Calculated properties

the aqueous cleavage of the Si-O bond of Si(CH3)3-OSiH3 (a cluster model of a low-k organosilicate) by water (helped by H2PO4⁻) (3 further explicit waters, etchant at 1 mol/L, direct path with no adduct) was studied in LC-ωPBE-D3(BJ)/SMD//B3LYP-D4 (remark: this method missed its lab check), where its Gibbs free energy of the reactant complex relative to the separated reactants at 25 °C equals 14.7 kJ/mol, its free-energy barrier from the separated reactants for forming one Si–O bond and cleaving another Si–O bond with 4 hydrogen transfers at 25 °C equals 126.7 kJ/mol and its Gibbs free energy of the product complex relative to the separated reactants at 25 °C equals 28.7 kJ/mol.
the aqueous oxidation of the Si-H bond of Si(OSiH3)2(SiH3)-H (a cluster model of silicon's native oxide) by H2O2 (3 further explicit waters, etchant at 1 mol/L, multistep oxidation) was studied in r2SCAN-D4/SMD//B3LYP-D4 (remark: this method missed its lab check), where its Gibbs free energy of the reactant complex relative to the separated reactants at 25 °C equals 33.7 kJ/mol, its relative Gibbs energy of the intermediate adduct (25 °C, separated reactants taken as zero) equals 60.6 kJ/mol, its Gibbs free energy of TS2 (H–O formation, Si–H and O–O cleavage, H transfer) relative to the separated reactants at 25 °C equals 57.3 kJ/mol and its Gibbs free energy of the product complex relative to the separated reactants at 25 °C equals -435.3 kJ/mol.
Within PBE0-D3(BJ)/SMD//B3LYP-D4, aqueous-phase hydrolytic Si–Br bond scission facilitated by NH3 in the Si(SiH3)3–Br cluster representing a halogen-etched Si surface (3 further explicit waters, etchant at 1 mol/L, direct path with no adduct) (remark: this method missed its lab check) is found to have a Gibbs free energy of the reactant complex relative to the separated reactants at 25 °C of 31.9 kJ/mol and a Gibbs free energy of the product complex relative to the separated reactants at 25 °C of -46.8 kJ/mol.
the aqueous oxidation of the Si-Si bond of Si(SiH3)2(OH)-SiH3 (a cluster model of silicon) by H2O2 with HF (3 further explicit waters, etchant at 1 mol/L, its parts already together, one-step oxidation) was studied in ωB97M-V/C-PCM//B3LYP-D4 (remark: this method missed its lab check), where its Gibbs free energy of the reactant complex relative to the separated reactants at 25 °C equals 21.5 kJ/mol, its Gibbs energy of the transition state relative to the separated reactants (2 Si-O bonds form, Si-Si breaks, O-O breaks and 3 H transfers, 25 °C) equals 109.5 kJ/mol and its Gibbs free energy of the product complex relative to the separated reactants at 25 °C equals -507.4 kJ/mol.
the aqueous oxidation of the Si-H bond of Si(SiH3)3-H (a cluster model of silicon) by H2O2 with HF (3 further explicit waters, etchant at 1 mol/L, its parts already together, one-step oxidation) was studied in PBE0-D3(BJ)/SMD//B3LYP-D4 (remark: this method missed its lab check), where its Gibbs free energy of the reactant complex relative to the separated reactants at 25 °C equals 23.8 kJ/mol, its free energy barrier from the separated reactants at 25 °C for forming Si–O and H–O bonds and breaking Si–H and O–O bonds with transfer of 4 H equals 129.9 kJ/mol and its Gibbs free energy of the product complex relative to the separated reactants at 25 °C equals -381.6 kJ/mol.
Within PBE0-D3(BJ)/SMD//B3LYP-D4, Ge–Ge bond cleavage in the SiGe cluster model Ge(SiH3)2(OH)-GeH3 by F⁻ in aqueous solution (3 further explicit waters, etchant at 1 mol/L, direct path with no adduct) (remark: this method missed its lab check) is found to have a Gibbs free energy of the reactant complex relative to the separated reactants at 25 °C of 24.1 kJ/mol, a relative Gibbs energy ΔG of the intermediate (bond cleaved, incoming group bound to the central atom, 25 °C, separated reactants as zero) of 115.4 kJ/mol, a ΔG‡(TS2, H transfer) measured from the separated reactants at 25 °C of 130.8 kJ/mol and a Gibbs free energy of the product complex relative to the separated reactants at 25 °C of 57.9 kJ/mol.
the aqueous cleavage of the Hf-O bond of HfF3-OSi(OH)3 (a cluster model of a silicate of Hf) by F⁻ (3 further explicit waters, etchant at 1 mol/L, a path on which the metal first binds the new group) was studied in LC-ωPBE-D3(BJ)/SMD//B3LYP-D4 (remark: this method missed its lab check; includes the metal's uptake of water; the metal may hold too few waters; forms with a further bridge, which can be much lower, were left out), where its Gibbs free energy of the reactant complex relative to the separated reactants at 25 °C equals -89.1 kJ/mol, its free energy of the Hf–F bond-forming transition state TS1 relative to the isolated reactants at 25 °C equals -50.3 kJ/mol, its Gibbs free energy of the first intermediate (bond intact, new non-water ligand on the metal) relative to the separated reactants at 25 °C equals -111.5 kJ/mol, its free energy at 25 °C of the second activated complex (2 hydrogen transfers) relative to the sum of the individual reactant free energies equals -79.3 kJ/mol, its ΔG of the second intermediate vs. separated reactants (bond intact, new ligand other than H2O on the metal, 25 °C) equals -84.7 kJ/mol and its Gibbs free energy of the product complex relative to the separated reactants at 25 °C equals -91.5 kJ/mol.
Within ωB97M-V/SMD//B3LYP-D4, Si–N hydrolysis (cluster: Si(OH)3-NHSi(CH3)3, model for: SiCN, reagent and solvent: water) (3 further explicit waters, in pure water, associative path) (remark: this method missed its lab check) is found to have a Gibbs free energy of the reactant complex relative to the separated reactants at 25 °C of 11.8 kJ/mol, a first transition-state Gibbs energy referenced to infinitely separated reactants (silicon–oxygen bond formation and 2 hydrogen transfers, 25 °C) of 82.2 kJ/mol, a relative Gibbs energy of the intermediate adduct (25 °C, separated reactants taken as zero) of 17.7 kJ/mol, a Gibbs free energy of TS2 (Si–N bond cleavage) relative to the separated reactants at 25 °C of 22.5 kJ/mol and a Gibbs free energy of the product complex relative to the separated reactants at 25 °C of -20.6 kJ/mol.
Within PBE0-D3(BJ)/SMD//B3LYP-D4, Si-H scission by HF (aq., Si(SiH3)(SnH3)(OH)-H cluster for SiGeSn) (3 further explicit waters, etchant at 1 mol/L, associative path) (remark: this method missed its lab check) is found to have a Gibbs free energy of the reactant complex relative to the separated reactants at 25 °C of 13.0 kJ/mol, a first transition-state Gibbs energy referenced to infinitely separated reactants (silicon–fluorine bond formation and 2 hydrogen transfers, 25 °C) of 58.2 kJ/mol, a relative Gibbs energy of the intermediate adduct (25 °C, separated reactants taken as zero) of 40.7 kJ/mol, a Gibbs energy change from the separated reactants to transition state 2 (Si–H bond scission accompanied by hydrogen transfer) at 25 °C of 60.5 kJ/mol and a Gibbs free energy of the product complex relative to the separated reactants at 25 °C of -61.1 kJ/mol.
Within ωB97M-V/SMD//B3LYP-D4, Ge-Ge bond cleavage by aqueous HF in the Ge(SiH3)2(OH)-GeH3 cluster model of SiGe (3 further explicit waters, etchant at 1 mol/L, direct path with no adduct) (remark: this method missed its lab check) is found to have a Gibbs free energy of the reactant complex relative to the separated reactants at 25 °C of 18.0 kJ/mol, a ΔG(separated reactants → TS, 25 °C) for concerted Ge–F formation, Ge–Ge cleavage and 4 H transfers of 138.3 kJ/mol and a Gibbs free energy of the product complex relative to the separated reactants at 25 °C of 5.9 kJ/mol.
Within LC-ωPBE-D3(BJ)/SMD//B3LYP-D4, the aqueous cleavage of the Si-O bond of Si(CH2Cl)(OH)2-OSiH3 (a cluster model of a low-k film or a silane's monolayer) by F⁻ (3 further explicit waters, etchant at 1 mol/L, associative path) (remark: this method missed its lab check) is found to have a Gibbs free energy of the reactant complex relative to the separated reactants at 25 °C of 17.9 kJ/mol, a free energy of the Si–F bond-forming transition state TS1 relative to the isolated reactants at 25 °C of 51.0 kJ/mol, a relative Gibbs energy of the intermediate adduct (25 °C, separated reactants taken as zero) of 38.6 kJ/mol, a Gibbs free energy of TS2 (Si–O bond cleavage) relative to the separated reactants at 25 °C of 73.9 kJ/mol and a Gibbs free energy of the product complex relative to the separated reactants at 25 °C of 44.7 kJ/mol.
aqueous-phase scission of the silicon–oxygen bond in Si(OH)F2-OSiH3 (a molecular model for SiO2) by H2O2 (whose oxygen–oxygen bond stays intact) (3 further explicit waters, etchant at 1 mol/L, associative path) was studied in ωB97M-V/SMD//B3LYP-D4 (remark: this method missed its lab check), where its Gibbs free energy of the reactant complex relative to the separated reactants at 25 °C equals 24.3 kJ/mol, its free energy of TS1 (Si–O formation with H transfer) relative to the isolated reactants at 25 °C equals 47.1 kJ/mol, its G_rel of the 1st intermediate (adduct, T = 25 °C, referenced to separated reactants) equals 42.0 kJ/mol, its ΔG‡(TS2, H transfer) measured from the separated reactants at 25 °C equals 67.0 kJ/mol, its Gibbs free energy of the second intermediate (adduct) relative to the separated reactants at 25 °C equals 66.3 kJ/mol and its ΔG(separated reactants → Si-O cleavage TS3) at 25 °C equals 67.1 kJ/mol.
Within PBE0-D3(BJ)/SMD//B3LYP-D4, the cleavage of the Si–Si bond in the Si cluster model SiH2(OH)-Si(SiH3)3 by aqueous OH⁻ (3 further explicit waters, etchant at 1 mol/L, associative path) (remark: this method missed its lab check) is found to have a Gibbs free energy of the reactant complex relative to the separated reactants at 25 °C of -21.7 kJ/mol, a free energy of the Si–O bond-forming transition state TS1 relative to the isolated reactants at 25 °C of 42.5 kJ/mol, a G_rel of the 1st intermediate (adduct, T = 25 °C, referenced to separated reactants) of 3.1 kJ/mol, a Gibbs free energy of the second intermediate (bond cleaved, new group on the central atom) relative to the separated reactants at 25 °C of -40.4 kJ/mol, a Gibbs free energy of TS3 (H transfer) relative to the separated reactants at 25 °C of -21.8 kJ/mol and a Gibbs free energy of the product complex relative to the separated reactants at 25 °C of -72.5 kJ/mol.
the aqueous cleavage of the Si-Si bond of Si(BH3⁻)(SiH3)(OH)-SiH3 (a cluster model of silicon with boron) by HF (3 further explicit waters, etchant at 1 mol/L, direct path with no adduct) was studied in ωB97M-V/SMD//B3LYP-D4 (remark: this method missed its lab check), where its Gibbs free energy of the reactant complex relative to the separated reactants at 25 °C equals 18.2 kJ/mol, its Gibbs energy of the first transition state relative to the separated reactants (Si-F forms, Si-Si breaks and 2 H transfers, 25 °C) equals 97.2 kJ/mol, its relative Gibbs energy ΔG of the intermediate (bond cleaved, incoming group bound to the central atom, 25 °C, separated reactants as zero) equals 64.3 kJ/mol and its Gibbs free energy of the product complex relative to the separated reactants at 25 °C equals -97.4 kJ/mol.
Within ωB97M-V/C-PCM//B3LYP-D4, Si-Si bond oxidation in an aqueous medium with HO2⁻ as the oxidant (silicon represented by a Si(SiH3)2(OH)-SiH3 cluster) (3 further explicit waters, etchant at 1 mol/L, multistep oxidation) (remark: this method missed its lab check) is found to have a Gibbs free energy of the reactant complex relative to the separated reactants at 25 °C of -18.8 kJ/mol, a free energy of the Si–O bond-forming transition state TS1 relative to the isolated reactants at 25 °C of 11.8 kJ/mol, a relative Gibbs energy of the intermediate adduct (25 °C, separated reactants taken as zero) of -9.8 kJ/mol, a ΔG(25 °C) for separated reactants → TS2 (Si–Si and O–O cleavage with Si–O formation and H transfer) of 5.0 kJ/mol and a Gibbs free energy of the product complex relative to the separated reactants at 25 °C of -536.2 kJ/mol.
Within r2SCAN-D4/SMD//B3LYP-D4, neutral hydrolysis of the Si–C bond of the SiC or SiCO model cluster Si(OH)3-CH2SiH3 in water (no further explicit waters, etchant at 1 mol/L, direct path with no adduct) (remark: this method missed its lab check) is found to have a Gibbs free energy of the reactant complex relative to the separated reactants at 25 °C of 5.4 kJ/mol, a Gibbs energy of the transition state relative to the separated reactants (Si-O forms, Si-C breaks and H transfer, 25 °C) of 187.2 kJ/mol and a Gibbs free energy of the product complex relative to the separated reactants at 25 °C of -71.4 kJ/mol.
the bond-cleaving attack of HF, accompanied by HCl, on the Si–N bond of the Si3N4 cluster model Si(OH)3-NHSiH3 in water (3 further explicit waters, etchant at 1 mol/L, its parts already together, associative path) was studied in LC-ωPBE-D3(BJ)/SMD//B3LYP-D4 (remark: this method missed its lab check), where its Gibbs free energy of the reactant complex relative to the separated reactants at 25 °C equals 4.1 kJ/mol, its free energy of TS1 (Si–F formation with H transfer) relative to the isolated reactants at 25 °C equals 26.5 kJ/mol, its relative Gibbs energy of the intermediate adduct (25 °C, separated reactants taken as zero) equals -20.7 kJ/mol, its Gibbs free energy of TS2 (Si–N bond cleavage) relative to the separated reactants at 25 °C equals -1.7 kJ/mol and its Gibbs free energy of the product complex relative to the separated reactants at 25 °C equals -72.0 kJ/mol.
the aqueous cleavage of the Si-C bond of SiF3-CH3 (a cluster model of a low-k organosilicate) by acid hydrolysis with H3O⁺ (1 further explicit water, etchant at 1 mol/L, associative path) was studied in ωB97M-V/SMD//B3LYP-D4 (remark: this method missed its lab check; with so few waters the separated reactants lie too high, so the etchant seems too reactive), where its Gibbs free energy of the reactant complex relative to the separated reactants at 25 °C equals 35.6 kJ/mol, its relative Gibbs energy of the intermediate adduct (25 °C, separated reactants taken as zero) equals 76.7 kJ/mol and its Gibbs energy of the second transition state relative to the separated reactants (Si-O forms, Si-C breaks and H transfer, 25 °C) equals 202.7 kJ/mol.
the aqueous cleavage of the Si-O bond of SiF3-OSiH3 (a cluster model of SiO2) by HF with H3PO4 (3 further explicit waters, etchant at 1 mol/L, its parts already together, associative path) was studied in PBE0-D3(BJ)/SMD//B3LYP-D4 (remark: this method missed its lab check), where its Gibbs free energy of the reactant complex relative to the separated reactants at 25 °C equals 37.5 kJ/mol, its free energy of TS1 (Si–F formation with H transfer) relative to the isolated reactants at 25 °C equals 37.5 kJ/mol, its G_rel of the 1st intermediate (adduct, T = 25 °C, referenced to separated reactants) equals 6.2 kJ/mol, its Gibbs free energy of TS2 (Si–O bond formation) relative to the separated reactants at 25 °C equals 40.2 kJ/mol, its Gibbs free energy of the second intermediate (adduct) relative to the separated reactants at 25 °C equals 23.1 kJ/mol and its Gibbs energy of the third reaction intermediate (adduct) minus the summed Gibbs energies of the individual reactants at 25 °C equals 12.1 kJ/mol.
Within PBE0-D3(BJ)/SMD//B3LYP-D4, the reaction in water in which the HO2⁻ anion oxidizes the Ge–H bond of Ge(OH)3-H (3 further explicit waters, etchant at 1 mol/L, multistep oxidation) (remark: this method missed its lab check) is found to have a Gibbs free energy of the reactant complex relative to the separated reactants at 25 °C of -6.4 kJ/mol, a free energy of the Ge–O bond-forming transition state TS1 relative to the isolated reactants at 25 °C of 19.4 kJ/mol, a relative Gibbs energy of the intermediate adduct (25 °C, separated reactants taken as zero) of 1.7 kJ/mol, a Gibbs energy at 25 °C of the 2nd TS (forming bond H–O, breaking bonds Ge–H and O–O) minus that of the separated reactants of 78.9 kJ/mol and a Gibbs free energy of the product complex relative to the separated reactants at 25 °C of -372.6 kJ/mol.
the aqueous cleavage of the Si-O bond of Si(CH3)2-O in the ring Si(CH3)2O(SiH2O)2 (a cluster model of a low-k organosilicate) by water (3 further explicit waters, in pure water, direct path with no adduct) was studied in ωB97M-V/C-PCM//B3LYP-D4 (remark: this method missed its lab check), where its Gibbs free energy of the reactant complex relative to the separated reactants at 25 °C equals 31.2 kJ/mol, its free-energy barrier from the separated reactants for forming one Si–O bond and cleaving another Si–O bond with 4 hydrogen transfers at 25 °C equals 142.5 kJ/mol and its Gibbs free energy of the product complex relative to the separated reactants at 25 °C equals 12.0 kJ/mol.
Within ωB97M-V/SMD//B3LYP-D4, the aqueous cleavage of the Si-O bond of Si(OSiH3)(OH)F-OSiH3 (a cluster model of SiO2) by water (helped by H3PO4) (3 further explicit waters, etchant at 1 mol/L, associative path) (remark: this method missed its lab check) is found to have a Gibbs free energy of the reactant complex relative to the separated reactants at 25 °C of 18.7 kJ/mol, a free energy of the Si–O bond-forming transition state TS1 relative to the isolated reactants at 25 °C of 64.5 kJ/mol, a G_rel of the 1st intermediate (adduct, T = 25 °C, referenced to separated reactants) of 40.6 kJ/mol, a ΔG‡(TS2, H transfer) measured from the separated reactants at 25 °C of 59.9 kJ/mol, a Gibbs free energy of the second intermediate (adduct) relative to the separated reactants at 25 °C of 53.5 kJ/mol and a Gibbs energy of the third reaction intermediate (adduct) minus the summed Gibbs energies of the individual reactants at 25 °C of 61.4 kJ/mol.
Within DLPNO-CCSD(T)/CBS//B3LYP-D4 plus ωB97M-V/SMD solvation, HO2⁻-mediated Si–H bond oxidation of the Si model cluster Si(SiH3)2F–H in water (3 further explicit waters, etchant at 1 mol/L, multistep oxidation) (remark: this method missed its lab check) is found to have a Gibbs free energy of the reactant complex relative to the separated reactants at 25 °C of 13.9 kJ/mol, a relative Gibbs energy of the intermediate adduct (25 °C, separated reactants taken as zero) of -21.4 kJ/mol, a Gibbs free energy of TS2 (H–O formation, Si–H and O–O cleavage, H transfer) relative to the separated reactants at 25 °C of 22.3 kJ/mol and a Gibbs free energy of the product complex relative to the separated reactants at 25 °C of -463.1 kJ/mol.
the aqueous oxidation of the Si-Ge bond of SiH2(OH)-Ge(GeH3)3 (a cluster model of SiGe) by H2O2 (3 further explicit waters, etchant at 1 mol/L, multistep oxidation) was studied in PBE0-D3(BJ)/SMD//B3LYP-D4 (remark: this method missed its lab check), where its Gibbs free energy of the reactant complex relative to the separated reactants at 25 °C equals 19.1 kJ/mol, its G_rel of the 1st intermediate (adduct, T = 25 °C, referenced to separated reactants) equals 75.9 kJ/mol, its Gibbs free energy of the second intermediate (adduct) relative to the separated reactants at 25 °C equals 42.6 kJ/mol, its Gibbs energy of the third transition state relative to the separated reactants (Ge-O forms, Si-Ge breaks, O-O breaks and H transfer, 25 °C) equals 71.8 kJ/mol and its Gibbs free energy of the product complex relative to the separated reactants at 25 °C equals -406.0 kJ/mol.